First-principles data

r2SCAN predicts that orthorhombic Er₃O₄Cl (space group Cmcm) has a heat of formation of -3.77 eV/atom.
r2SCAN predicts that Y2Fe5Ni3B2 (space group P6mm) has a heat of formation of -0.29 eV/atom.
r2SCAN gives Y2ZrN3 (space group I4/mmm) a net magnetic moment μ of 0.00 Bohr magnetons per atom.
r2SCAN gives Cs3Au7 (space group Cmmm) a V/N of 28.9 Å³ per atom.
r²SCAN+rVV10, harmonic gives orthorhombic ScTe₅ (space group Cmcm) a lowest zone-center optical phonon frequency from r2SCAN (imaginary modes shown as negative) of 25 cm⁻¹, an ω_max(Γ) (r2SCAN, no LO-TO splitting) of 249 cm⁻¹, a lowest cell-doubling phonon frequency (r2SCAN, negative if imaginary) of 7 cm⁻¹, a frequency of the leading phonon instability in r²SCAN (negative, 0 if no mode is unstable) of 0 cm⁻¹, a phonon cutoff frequency from r2SCAN of 249 cm⁻¹ and a phonon DOS centroid (r2SCAN) of 108 cm⁻¹.
r²SCAN+rVV10 predicts that monoclinic ScNa₂RbCl₆ (space group C2) has a net magnetic moment μ of 0.00 Bohr magnetons per atom.
r2SCAN gives the (22-1) surface of CuPdF4 (space group C2/m) an E_surf of 0.69 J/m^2.
r2SCAN gives beta-VTeO₄ a heat of formation of -1.88 eV/atom.
AMSET without the carriers' screening of phonons (r²SCAN's bands fitted to HSE06's, with spin-orbit coupling) gives cubic ZnMg₃Te₄ (space group P4̄3m) a Fröhlich scattering fraction for holes in the impurity-free crystal at 900 K of 91 %, an AMSET peak σS² along the most favorable axis divided by σS² along the least favorable axis at equal p-type doping and 900 K of 1.0, a (S²σ)_max for hole doping along the highest-PF axis (AMSET, T = 900 K) of 11.7 μW/(cm K²), an AMSET-predicted p-type electrical conductivity at a carrier density of 10¹⁹ cm⁻³ and T = 900 K of 9 S/cm and a hole mobility at p = 10¹⁹ cm⁻³ and 900 K (AMSET) of 6 cm²/Vs.
r²SCAN+rVV10 predicts that monoclinic BiLaSr₂O₆ (space group P2₁/c) has a density of 6.54 g/cc, a formation energy with respect to competing phases of -16 meV/atom and an E_coh per atom of 5.43 eV/atom.
r2SCAN gives Zr4GaGe7 (space group I-4m2) a modulus of elasticity in shear of 82 GPa and a Young's modulus E of 201 GPa.
r2SCAN predicts that orthorhombic InZnAsSe (space group Pmn2₁) has a modulus of elasticity in shear of 29 GPa and a Young's modulus E of 74 GPa.